Simulation summary

Q: What does DFT (r2SCAN) give for N in place of Si at the interface of C54-TiSi2(111) on Si(001) (1.12×10¹⁴ per cm²) (remark: another sort of site lies lower; an idealized interface; this method failed its lab check)?
A: The energy change on moving the impurity from the main interface site to a substitutional site in the first silicon atomic layer is 0.00 eV, the ΔE of X_Si in the first C54-TiSi2 atomic layer vs. the main interface site is 0.46 eV, the interstitial site energy in the bulk-like region of C54-TiSi2 with respect to the main interface site is 2.14 eV and the impurity energy on the silicon sublattice deep inside the C54-TiSi2 layer, measured from the main interface site is 2.95 eV.

Task: estimate the DFT (r2SCAN) result for Sn in place of Si at the interface of TiSi(101) on Si(001) (1.69×10¹⁴ per cm²) (remark: an idealized interface; this method failed its lab check).
Answer: energy for Si-site substitution in the TiSi interior with respect to the main interfacial site 1.46 eV

Task: estimate the hybrid DFT (HSE06) result for C_Si substitutional defect at the C54 TiSi2(111)/Si(001) interface (1.12×10¹⁴ per cm²) (remark: another sort of site lies lower; a lone dopant may differ; an idealized interface; the same calculation in r2SCAN failed its lab check).
Answer: energy on the substitutional site in the interior of Si relative to the main interface site 1.32 eV, solute energy relative to the main interface site (Si site, third atomic layer on the Si side) 0.91 eV, energy change on moving the impurity from the main interface site to a substitutional site in the first silicon atomic layer 0.00 eV and impurity energy on the silicon sublattice deep inside the C54-TiSi2 layer, measured from the main interface site 3.05 eV

Task: estimate the hybrid DFT (HSE06) result for NiSi(010)/Si(001) contact with N dopant atoms on interfacial Si sites (1.69×10¹⁴ per cm²) (remark: another sort of site lies lower; a nearly equal site gives another shift; a lone dopant may differ; an idealized interface; the same calculation in r2SCAN failed its lab check).
Answer: energy on the substitutional site in the interior of Si relative to the main interface site 1.90 eV, solute energy relative to the main interface site (Si site, third atomic layer on the Si side) 1.26 eV, energy change on moving the impurity from the main interface site to a substitutional site in the first silicon atomic layer -0.02 eV, E_rel of the interface interstitial vs. the main interface site -0.55 eV, total energy with the impurity replacing Si in the first atomic layer of NiSi minus that with it at the main interface site 0.00 eV and energy for Si-site substitution in the NiSi interior with respect to the main interfacial site 3.48 eV

Task: estimate the DFT (r2SCAN) result for MoSi2(001)/Si(110) contact with Al dopant atoms on interfacial Si sites (1.59×10¹⁴ per cm²) (remark: the contact is strongly strained; an idealized interface; this method failed its lab check).
Answer: energy for Si-site substitution in the MoSi2 interior with respect to the main interfacial site 0.50 eV

Task: estimate the DFT (r2SCAN) result for As in place of Ge at the interface of NiGe(101) on Ge(111) (1.79×10¹⁴ per cm²) (remark: a lone dopant may differ; an idealized interface; this method failed its lab check).
Answer: energy for Ge-site substitution in the NiGe interior with respect to the main interfacial site 0.58 eV

Q: What does DFT (r2SCAN) give for C in place of Ge at the interface of NiGe(101) on Ge(111) (1.79×10¹⁴ per cm²) (remark: another sort of site lies lower; a lone dopant may differ; an idealized interface; this method failed its lab check)?
A: The energy on the substitutional site in the interior of Ge relative to the main interface site is 0.58 eV, the substitutional dopant energy in the sixth germanium atomic layer from the interface, referenced to the primary interface site is 0.52 eV, the solute energy relative to the main interface site (Ge site, third atomic layer on the Ge side) is 0.34 eV, the energy for Ge-site substitution in the second atomic layer of Ge with respect to the main interfacial site is 0.31 eV, the energy change on moving the impurity from the main interface site to a substitutional site in the first germanium atomic layer is 0.16 eV and the total energy with the impurity replacing Ge in the first atomic layer of NiGe minus that with it at the main interface site is 0.00 eV.

Q: What does DFT (r2SCAN) give for NiSi(101)/Si(111) contact with S dopant atoms on interfacial Si sites (1.95×10¹⁴ per cm²) (remark: an idealized interface; this method failed its lab check)?
A: The energy of an interstitial in bulk Si relative to the main interface site is 3.08 eV, the energy on the substitutional site in the interior of Si relative to the main interface site is 3.07 eV, the solute energy relative to the main interface site (Si site, third atomic layer on the Si side) is 2.34 eV, the energy change on moving the impurity from the main interface site to a substitutional site in the first silicon atomic layer is 2.03 eV, the total energy with the impurity replacing Si in the first atomic layer of NiSi minus that with it at the main interface site is 0.00 eV and the relative energy of the impurity substituting for Si at the interface, referenced to the main interface site is 0.96 eV.